First-principles data

At the r2SCAN meta-GGA level, Ba₅Mg₄In (P4/mmm) shows an electrons per atom (filled shells, Ba 5p) of 6.0, a band centre from the Fermi level (filled shells, Ba 5p) of -14.22 eV, an electrons per atom (filled shells, In 5s) of 1.7, a band centre from the Fermi level (filled shells, In 5s) of -4.96 eV, an electrons per atom (filled shells, In 5p) of 2.8 and a band centre from the Fermi level (filled shells, In 5p) of -0.92 eV.
According to r2SCAN meta-GGA, UGa₂ (P6/mmm) has a nearest neighbours (Ga–Ga) of 2.45 Å and a nearest neighbours (U–Ga) of 3.19 Å.